| Crystal | Space group | Method | Result |
|---|---|---|---|
| InRhIrO6 | P-31c | r2SCAN meta-GGA | shortest Ir–O bond length 1.95 Å; shortest Rh–O bond length 1.99 Å; shortest In–O bond length 2.18 Å |
| GdMnGe (gadolinium manganese germanide) | Pnma | r2SCAN meta-GGA | shortest Mn–Ge bond length 2.61 Å; shortest Gd–Ge bond length 3.03 Å |
| MnZr4S8 (manganese zirconium sulfide) | F-43m | r2SCAN meta-GGA | shortest Mn–S bond length 2.39 Å; shortest Zr–S bond length 2.54 Å |
| Tc3CsSe4Br2 | P21/c | r²SCAN+rVV10 | shortest Tc–Se bond length 2.49 Å; shortest Tc–Br bond length 2.56 Å; shortest Cs–Se bond length 3.61 Å |
| intermetallic Y3Mg2 | R-3c | r2SCAN meta-GGA | shortest Mg–Mg distance 2.82 Å; shortest Y–Mg bond length 3.22 Å |
| KNa2BiCl6 (potassium sodium bismuth chloride) | R3 | r²SCAN+rVV10 | shortest Bi–Cl bond length 2.70 Å; shortest Na–Cl bond length 2.74 Å; shortest K–Cl bond length 3.03 Å |
| Zr2Ti2Co2In5 | P2/m | r2SCAN meta-GGA | shortest Ti–Co bond length 2.47 Å; shortest Zr–Co bond length 2.66 Å; shortest Co–In bond length 2.78 Å; shortest In–In distance 2.93 Å |
| Li7NbN4 (lithium niobium nitride) | P42/nmc | r2SCAN meta-GGA | shortest Nb–N bond length 1.96 Å; shortest Li–N bond length 2.10 Å |
| intermetallic SrCaAl | Pnma | r2SCAN meta-GGA | shortest Ca–Al bond length 3.24 Å; shortest Sr–Al bond length 3.53 Å |
| intermetallic Sr3Rh4Pb13 | Pm-3n | r2SCAN meta-GGA | shortest Rh–Pb bond length 2.77 Å; shortest Pb–Pb distance 3.18 Å; shortest Sr–Pb bond length 3.55 Å |
| Bi3RbO4Cl2 | Amm2 | r2SCAN meta-GGA | shortest Bi–O bond length 2.18 Å; shortest Rb–O bond length 2.83 Å; shortest Rb–Cl bond length 3.26 Å; shortest Bi–Cl bond length 3.30 Å |
| Li2RuTeO6 | Pnn2 | r2SCAN meta-GGA | shortest Li–O bond length 1.92 Å; shortest Te–O bond length 1.94 Å; shortest Ru–O bond length 1.99 Å |
| BaIrBi3 | Pmn21 | r²SCAN+rVV10 | shortest Ir–Bi bond length 2.65 Å; shortest Ba–Ir bond length 3.39 Å |
| intermetallic Pd6Cu3In | P21/m | r2SCAN meta-GGA | shortest Pd–Cu bond length 2.53 Å; shortest Pd–Pd distance 2.63 Å; shortest Pd–In bond length 2.67 Å |
| SrAmO4 | Pbcm | r2SCAN meta-GGA | shortest Am–O bond length 1.85 Å; shortest Sr–O bond length 2.48 Å |
| intermetallic La2Ga3Al | Fmmm | r2SCAN meta-GGA | shortest Ga–Ga distance 2.49 Å; shortest Ga–Al bond length 2.50 Å; shortest La–Ga bond length 3.34 Å; shortest La–Al bond length 3.36 Å |
| GdSO5H | P21/c | r2SCAN meta-GGA | shortest H–O bond length 0.97 Å; shortest S–O bond length 1.46 Å; shortest Gd–O bond length 2.32 Å |
| C16H10N4 | P-1 | r²SCAN+rVV10 | shortest H–N bond length 1.04 Å; shortest C–H bond length 1.08 Å; shortest C–N bond length 1.33 Å; shortest C–C distance 1.39 Å |
| CuPdLa2As2O2 | P-4m2 | r2SCAN meta-GGA | shortest La–O bond length 2.40 Å; shortest Cu–As bond length 2.46 Å; shortest Pd–As bond length 2.46 Å |
| ThNpS2 | R-3m | r2SCAN meta-GGA | shortest Np–S bond length 2.81 Å; shortest Th–S bond length 2.86 Å |
| CuP4O11 | P-1 | r2SCAN meta-GGA | shortest P–O bond length 1.45 Å; shortest Cu–O bond length 1.94 Å |
| BiCoFeO5 | Pbam | r²SCAN+U | shortest Fe–O bond length 1.85 Å; shortest Co–O bond length 1.88 Å; shortest Bi–O bond length 2.24 Å |
| Tl2HAsO4 | P1 | r2SCAN meta-GGA | shortest H–O bond length 1.02 Å; shortest As–O bond length 1.67 Å; shortest Tl–O bond length 2.53 Å |
| Ca3Fe2Se6O18 | R-3c | r²SCAN+U | shortest Se–O bond length 1.67 Å; shortest Fe–O bond length 2.01 Å; shortest Ca–O bond length 2.43 Å |